First-principles data

According to r²SCAN, an O vacancy with added F near the interface of amorphous HfO2 on amorphous InGa3Zn2O8 (1.4 Å into the amorphous InGa3Zn2O8 from interface 1) (remark: one site in one model; shallow levels aren't counted; includes a wider rearrangement of the stack) has a stable charge state q for any E$_F$ in the a-InGa$_3$Zn$_2$O$_8$ gap of 1 e.